Simulation summary

Compound	System	Theory	Remark	Result
amorphous In-Zn mixed oxide with a molar In-to-Zn ratio of 1:5	O atom (bonded to 2 In and 1 Zn; 3.14 Å from the defect) at an O vacancy holding two H (charge +2; as one H on metal and a hydroxyl; the missing O was bonded to 3 In; nearest metals In at 2.1 Å, In at 2.2 Å, In at 2.9 Å, Zn at 3.5 Å and In at 3.6 Å)	DFT-r2SCAN	such values missed their lab check; a learned potential made the glass	¹⁷O quadrupole coupling C_Q (eQV_zz/h) 5.29 MHz; ηQ 0.17
amorphous In-Ga mixed oxide with a molar In-to-Ga ratio of 1:5	O atom (bonded to 3 Ga at 1.83 to 2.06 Å), melt-quench model no. 2, without defects	LAK on r2SCAN geometries	such values missed their lab check; a learned potential made the glass	¹⁷O quadrupole coupling C_Q (eQV_zz/h) 5.41 MHz